| formula | symmetry | system | functional | theoretical bandgap [eV] | measured |
|---|---|---|---|---|---|
| CaLaAgCu | F-43m | - | HSEsol | 0.00 | - |
| TaS2H | #160 | - | LDA+SOC | 1.72 | - |
| BaSnO3 | #62 | - | DD-RSH-CAM | 5.82 | BaSnO3 (perovskite, Pm-3m): band gap 3.1 eV |
| InGaAl2Sb4 | #115 | under an applied pressure of 2 GPa | TASK | 1.23 | - |
| Zr2Mo2CN | #10 | - | HSE06 | 0.00 | - |
| In5GaN6 | #157 | - | evGW@r2SCAN | 0.39 | - |
| AlPbO3 | #162 | - | GW (G0W0 from HSE06) | 1.66 | - |
| GeHf3O8 | P2/m | - | TM | 2.70 | - |
| MgAs2 | P21/m | - | LDA | 0.00 | - |
| CoPt3 | #12 | biaxially strained by +3.6% in the (001) plane | PBEsol+SOC | 0.00 | - |
| Cs3Au2Br | #71 | - | LDA | 2.31 | - |
| CaHgBr2 | #166 | - | GW (G0W0 from HSE06) | 5.52 | - |
| RbK2LaBr6 | R3 | +1% biaxial strain in the (0001) plane, other dimensions held | N12-SX | 5.80 | - |
| Heusler NbCo2Al | #225 | +1.6% equibiaxial strain in (001), other strain components zero | HSE06 | 0.00 | - |
| PdMgSn | F-43m | - | HSE03 | 0.00 | - |
| ordered Sr0.8Ba0.2Te | #139 | - | r2SCAN+rVV10 | 1.97 | - |
| SrAg2SiSSe3 | #1 | - | evGW@r2SCAN | 1.55 | - |
| Cs3RbCu2P2 | Pm | -1.2% biaxial strain in the (100) plane | r2SCAN+D4 | 0.98 | - |
| ordered ScSi0.75Ge0.25 | #8 | - | rSCAN | 0.00 | - |
| Na2CdI4 | #65 | - | DD-RSH-CAM | 4.67 | - |
| In2Ga4NP4As | #1 | - | HSE06 | 1.03 | - |
| KMgSbCl6 | #149 | - | LDA | 3.27 | - |
| Sr2Ta2O7 | #63 | under an applied pressure of 5 GPa | HSE06 | 4.44 | Sr2Ta2O7 (Cmcm) at ambient pressure: band gap 4.6 eV (powder) |
| TaB3 | #12 | - | HSE06 | 0.00 | - |
| ZnIr2Sn2 | #164 | - | HSE06 | 0.00 | - |
| TlTaF6 | #166 | - | GW (G0W0 from r2SCAN) | 9.77 | - |
| Cs2HfCl4Br2 | #12 | +3% equibiaxial strain in (100), other strain components zero | SCAN | 4.10 | - |
| Ti3NbMoAl | #139 | - | HSE06 | 0.00 | - |
| Ca3AsFBr2 | P4/mmm | - | HSE06 | 2.61 | - |
| RuBr3 | #12 | - | LDA | 0.00 | - |
| GaSi5 | #164 | - | LDA | 0.00 | - |
| RhPt5 | #65 | biaxially strained by +3% in the (010) plane | rMGGAC | 0.00 | - |